DFT results

Compound	System	Functional	Remark	Result
Ag at the coincidence interface of Mo(110) with two sheets of graphene	one solute atom per 1.12 nm², matched at 16:22 surface cells, rotated by 6.2°, graphene strained by -0.1% and -2.6%	RPBE+D4	the same calculation in r2SCAN missed its lab check; an idealized interface, with no sites tried inside the graphene; its dispersion energy is unsure; its electronic state is unsure	change in ideal work of separation per segregant atom, Rice-Wang thermodynamic model, segregant on the Mo fracture surface (negative if embrittling) -0.48 eV
Zr at the Cu(111)/Al-terminated wurtzite AlN(0001) coincidence interface	one impurity atom per 0.72 nm², near-coincidence match of 13:9 surface cells, in-plane rotation 13.9°, misfit accommodated by straining AlN -2.2% and -2.2%	RPBE	the same calculation in r2SCAN missed its lab check; an idealized interface, with no sites tried inside the AlN; the conductor would break within itself first; includes a transfer of charge that parted faces wouldn't have	free-surface minus interface segregation energy per solute atom (Rice-Wang, negative = embrittling), with the solute on the AlN fracture surface 1.57 eV
Mg at the Σ13 (431)[-111] STGB in fcc Cu	area per solute atom of 0.98 nm²	GGA-PBEsol	only its sign in r2SCAN was checked against measurements	Rice-Wang change in work of separation per solute atom, solute at its most stable site on either fracture surface (negative if embrittling) -0.17 eV
Ag(O) Σ11 (113)/[1-10] symmetric tilt grain boundary, fcc Ag host with O at the boundary	area per solute atom of 0.70 nm²	RPBE	only its sign in r2SCAN was checked against measurements	Rice-Wang change in work of separation per solute atom, solute at its most stable site on either fracture surface (negative if embrittling) -0.44 eV
O at the coincidence interface of Cu(111) with β-Si3N4(0001)	one solute atom per 0.50 nm², matched at 9:1 surface cells, rotated by 0°, Si3N4 strained by -0.3% and -0.3%	GGA-PBEsol	the same calculation in r2SCAN missed its lab check; an idealized interface, with no sites tried inside the Si3N4; the fracture surfaces are metastable; the conductor would break within itself first; includes a transfer of charge that parted faces wouldn't have	free-surface minus interface segregation energy per solute atom (Rice-Wang, negative = embrittling), with the solute on the Si3N4 fracture surface 1.02 eV
P substituting for W at the coincidence interface of tetragonal WSi2(110) with Ta-terminated WC-type TaN(0001)	one solute atom per 0.71 nm², matched at 4:9 surface cells, rotated by 0.2°, TaN strained by 3.1% and 2.3%	r²SCAN	this method missed its lab check; an idealized interface, with no sites tried inside the TaN; the host has moments that may be an artifact; the conductor would break within itself first	free-surface minus interface segregation energy per solute atom (Rice-Wang, negative = embrittling), with the solute on the WSi2 fracture surface -0.89 eV; ΔW_sep/A, solute on the WSi2 fracture surface -0.20 J/m^2
W substituting for Si at the Σ9 (221)[1-10] symmetric tilt grain boundary in fluorite CoSi2	one solute atom per 1.27 nm²	RPBE	not checked against measurements	free-surface minus interface segregation energy per solute atom (Rice-Wang, negative = embrittling), with the solute at its as-cleaved surface site 1.67 eV
Ni at the coincidence-lattice interface between Rh(111) and Si-terminated 3C-SiC(111)	one impurity atom per 0.75 nm², near-coincidence match of 4:3 surface cells, in-plane rotation 30°, misfit accommodated by straining SiC 0.7% and 0.7%	GGA-PBEsol	the same calculation in r2SCAN missed its lab check; an idealized interface, with no sites tried inside the SiC; the conductor would break within itself first	change in ideal work of separation per segregant atom, Rice-Wang thermodynamic model, segregant on the Rh fracture surface (negative if embrittling) 0.03 eV
Ga-segregated Ru(0001)/α-quartz SiO2(0001) coincidence interface, O-terminated	one impurity atom per 0.82 nm², near-coincidence match of 13:4 surface cells, in-plane rotation 13.9°, misfit accommodated by straining SiO2 -0.9% and -0.9%	r²SCAN	this method missed its lab check; an idealized interface, with no sites tried inside the SiO2; the fracture surfaces are metastable; the bare oxygen-rich face may have a lower form	change in ideal work of separation per segregant atom, Rice-Wang thermodynamic model, segregant on the Ru fracture surface (negative if embrittling) -0.31 eV; segregation-induced change in ideal work of fracture per unit area, solute ending up on the Ru fracture surface -0.06 J/m^2
O at the Σ5 (001) twist grain boundary in fcc Al	one solute atom per 0.80 nm²	RPBE	only its sign in r2SCAN was checked against measurements	free-surface minus interface segregation energy per solute atom (Rice-Wang, negative = embrittling), with the solute at its as-cleaved surface site 0.11 eV
C substituting for Si at the coincidence interface of tetragonal MoSi2(110) with Ru(0001)	one solute atom per 1.24 nm², matched at 7:19 surface cells, rotated by 4.2°, Ru strained by 1.6% and 1.3%	RPBE	the same calculation in r2SCAN missed its lab check; an idealized interface, with no sites tried inside the Ru; the conductor would break within itself first	change in ideal work of separation per segregant atom, Rice-Wang thermodynamic model, segregant on the Ru fracture surface (negative if embrittling) -1.26 eV
S at the coincidence interface of W(001) with TiN(001)	one solute atom per 0.80 nm², matched at 8:9 surface cells, rotated by 45°, TiN strained by -0.2% and -0.2%	GGA-PBEsol	the same calculation in r2SCAN missed its lab check; an idealized interface, with no sites tried inside the TiN	free-surface minus interface segregation energy per solute atom (Rice-Wang, negative = embrittling), with the solute on the TiN fracture surface 0.83 eV
Cl substituting for Al at the coincidence interface of Al3Sc(111) with N-terminated wurtzite AlN(000-1)	one solute atom per 1.16 nm², matched at 4:13 surface cells, rotated by 13.9°, AlN strained by 3.2% and 3.2%	r²SCAN	this method missed its lab check; an idealized interface, with no sites tried inside the AlN; the conductor would break within itself first; the fracture surfaces are metastable	free-surface minus interface segregation energy per solute atom (Rice-Wang, negative = embrittling), with the solute on the Al3Sc fracture surface -2.04 eV; ΔW_sep/A, solute on the Al3Sc fracture surface -0.28 J/m^2
Y at the Σ11 (332)[1-10] symmetric tilt grain boundary in bcc Mo	area per solute atom of 0.93 nm²	RPBE	only its sign in r2SCAN was checked against measurements	Rice-Wang change in work of separation per solute atom, solute at its most stable site on either fracture surface (negative if embrittling) -1.77 eV
interstitial B at the Si-terminated NiSi2(111)/Ta-terminated WC-type TaN(0001) coincidence interface	one impurity atom per 0.88 nm², near-coincidence match of 7:12 surface cells, in-plane rotation 10.9°, misfit accommodated by straining TaN -1% and -1%	RPBE	the same calculation in r2SCAN missed its lab check; an idealized interface, with no sites tried inside the TaN; the fracture surfaces are metastable; the conductor would break within itself first; a host atom has crossed to the other face	free-surface minus interface segregation energy per solute atom (Rice-Wang, negative = embrittling), with the solute on the TaN fracture surface -0.76 eV
Zn substituting for Ti at the (113) twin boundary in C54 TiSi2	one solute atom per 0.72 nm², with a the shortest axis and c the longest	r²SCAN	not checked against measurements; the fracture surfaces are metastable	Rice-Wang change in work of separation per solute atom, solute at its most stable site on either fracture surface (negative if embrittling) -0.92 eV; solute-induced change in work of separation, with the solute at its most stable site on either fracture surface -0.21 J/m^2; E_seg^FS (substitutional in bulk TiSi2 → lowest-energy site on either fracture surface, negative = bound) -2.66 eV
molybdenum substituting for copper at the coincidence interface between Al-terminated θ-CuAl2(001) and O-terminated α-quartz SiO2(0001)	one impurity atom per 1.08 nm², near-coincidence match of 3:5 surface cells, in-plane rotation 15°, misfit accommodated by straining SiO2 3.5% and -0.4%	r²SCAN	this method missed its lab check; an idealized interface, with no sites tried inside the SiO2; the partner has distorted; the conductor would break within itself first; the fracture surfaces are metastable; the bare oxygen-rich face may have a lower form	free-surface minus interface segregation energy per solute atom (Rice-Wang, negative = embrittling), with the solute on the CuAl2 fracture surface 0.71 eV; ΔW_sep/A, solute on the CuAl2 fracture surface 0.11 J/m^2
interstitial B at the coincidence interface of Pnma NiSi(010) with Ta-terminated WC-type TaN(0001)	one impurity atom per 1.42 nm², near-coincidence match of 5:19 surface cells, in-plane rotation 7.4°, misfit accommodated by straining TaN 3.5% and -3%	RPBE	the same calculation in r2SCAN missed its lab check; an idealized interface, with no sites tried inside the TaN; the conductor would break within itself first	free-surface minus interface segregation energy per solute atom (Rice-Wang, negative = embrittling), with the solute on the NiSi fracture surface 0.00 eV
Se at the Cu(111)/Ru(0001) coincidence interface	A = 0.72 nm² per solute, coincidence lattice of 13:12 surface meshes, azimuthal rotation 16.1°, Ru strained by -2.7% and -2.7%	RPBE	the same calculation in r2SCAN missed its lab check; an idealized interface, with no sites tried inside the Ru; the conductor would break within itself first	change in ideal work of separation per segregant atom, Rice-Wang thermodynamic model, segregant on the Ru fracture surface (negative if embrittling) -2.65 eV
substitutional Mn on the Ni site at the Σ3 (111)[1-10] symmetric tilt grain boundary in NiSi2 (fluorite structure)	area per solute atom of 0.88 nm²	GGA-PBEsol	not checked against measurements	Rice-Wang change in work of separation per solute atom, solute at its most stable site on either fracture surface (negative if embrittling) -1.30 eV
C54 TiSi2(001)/3C-SiC(111) (Si-terminated) coincidence interface with Ru at a substitutional Si site	one solute in every 0.59 nm², 3:7 surface cells coincident, 10.7° twist, SiC lattice strained by 1.6% and 1%, axes ordered from a (shortest) to c (longest)	r²SCAN	this method missed its lab check; an idealized interface, with no sites tried inside the SiC; may depend strongly on the coverage; includes a transfer of charge that parted faces wouldn't have	free-surface minus interface segregation energy per solute atom (Rice-Wang, negative = embrittling), with the solute on the SiC fracture surface 2.88 eV; ΔW_sep/A, solute on the SiC fracture surface 0.78 J/m^2
Sb replacing Si at the coincidence interface between Si-terminated NiSi2(111) and Si-terminated 3C-SiC(111)	one impurity atom per 1.13 nm², near-coincidence match of 9:13 surface cells, in-plane rotation 13.9°, misfit accommodated by straining SiC 2.9% and 2.9%	GGA-PBEsol	the same calculation in r2SCAN missed its lab check; an idealized interface, with no sites tried inside the SiC; the conductor would break within itself first	free-surface minus interface segregation energy per solute atom (Rice-Wang, negative = embrittling), with the solute on the NiSi2 fracture surface -1.41 eV
Sb substituting for Si at the coincidence interface of C54 TiSi2(001) with N-terminated TiN(111)	one solute atom per 1.38 nm², matched at 7:19 surface cells, rotated by 4.2°, TiN strained by -3.1% and -3.6%, with a the shortest axis and c the longest	GGA-PBEsol	the same calculation in r2SCAN missed its lab check; an idealized interface, with no sites tried inside the TiN; the conductor would break within itself first; the fracture surfaces are metastable	free-surface minus interface segregation energy per solute atom (Rice-Wang, negative = embrittling), with the solute on the TiSi2 fracture surface -1.13 eV
Mo substituting for Ru at the coincidence interface of RuAl(110) with Si-terminated 3C-SiC(111)	one impurity atom per 1.64 nm², near-coincidence match of 13:20 surface cells, in-plane rotation 16.1°, misfit accommodated by straining SiC 0.8% and -1.3%	r²SCAN	this method missed its lab check; an idealized interface, with no sites tried inside the SiC; the host has moments that may be an artifact	free-surface minus interface segregation energy per solute atom (Rice-Wang, negative = embrittling), with the solute on the RuAl fracture surface -0.41 eV; ΔW_sep/A, solute on the RuAl fracture surface -0.04 J/m^2
fcc Au symmetric tilt Σ5 (210)/[001] GB with S solute	area per solute atom of 0.76 nm²	r²SCAN	only its sign was checked against measurements	free-surface minus interface segregation energy per solute atom (Rice-Wang, negative = embrittling), with the solute at its as-cleaved surface site -1.01 eV; change in work of separation per unit area (solute left in its as-cleaved position) -0.21 J/m^2
Ir(Pd) Σ11 (113)/[1-10] symmetric tilt grain boundary, fcc Ir host with Pd at the boundary	area per solute atom of 0.86 nm²	r²SCAN	only its sign was checked against measurements	free-surface minus interface segregation energy per solute atom (Rice-Wang, negative = embrittling), with the solute at its as-cleaved surface site -0.72 eV; change in work of separation per unit area (solute left in its as-cleaved position) -0.13 J/m^2
S substituting for Ti at the coincidence interface of C54 TiSi2(001) with N-terminated wurtzite AlN(000-1)	one solute atom per 0.79 nm², matched at 4:9 surface cells, rotated by 0.1°, AlN strained by 2.5% and 1.9%, with a the shortest axis and c the longest	RPBE	the same calculation in r2SCAN missed its lab check; an idealized interface, with no sites tried inside the AlN; may depend strongly on the coverage; the conductor would break within itself first; the fracture surfaces are metastable	free-surface minus interface segregation energy per solute atom (Rice-Wang, negative = embrittling), with the solute on the TiSi2 fracture surface -2.96 eV
Si substituting for Hf at the (100) twin boundary in monoclinic HfO2	charge 0, one solute atom per 1.10 nm²	DD-PBE0	not checked against measurements	free-surface minus interface segregation energy per solute atom (Rice-Wang, negative = embrittling), with the solute at its as-cleaved surface site -0.31 eV
Σ5 (210)[001] symmetric tilt coincidence-site-lattice boundary in CsCl-type NiAl with Mn occupying the Ni site	area per solute atom of 0.73 nm²	RPBE	not checked against measurements	Rice-Wang change in work of separation per solute atom, solute at its most stable site on either fracture surface (negative if embrittling) -0.52 eV
substitutional Mo on the Al sublattice at the (211) twin boundary in θ-CuAl2	area per solute atom of 0.74 nm²	r²SCAN	not checked against measurements	free-surface minus interface segregation energy per solute atom (Rice-Wang, negative = embrittling), with the solute at its as-cleaved surface site 1.78 eV; change in work of separation per unit area (solute left in its as-cleaved position) 0.39 J/m^2; FS segregation energy of the solute from a substitutional site in bulk CuAl2, solute remaining at the site exposed by cleavage (negative = bound) 0.90 eV
hafnium at the coincidence-lattice interface of molybdenum (110) with the titanium-terminated (111) face of TiN	one impurity atom per 0.98 nm², near-coincidence match of 14:13 surface cells, in-plane rotation 0.8°, misfit accommodated by straining TiN 0.2% and -2.7%	RPBE	the same calculation in r2SCAN missed its lab check; an idealized interface, with no sites tried inside the TiN	change in ideal work of separation per segregant atom, Rice-Wang thermodynamic model, segregant on the Mo fracture surface (negative if embrittling) -0.84 eV
Au at the coincidence-lattice interface between Cu(111) and Si-terminated 3C-SiC(111)	one impurity atom per 0.72 nm², near-coincidence match of 13:9 surface cells, in-plane rotation 13.9°, misfit accommodated by straining SiC -1.4% and -1.4%	GGA-PBEsol	the same calculation in r2SCAN missed its lab check; an idealized interface, with no sites tried inside the SiC; the conductor would break within itself first; includes a transfer of charge that parted faces wouldn't have	free-surface minus interface segregation energy per solute atom (Rice-Wang, negative = embrittling), with the solute on the SiC fracture surface -0.38 eV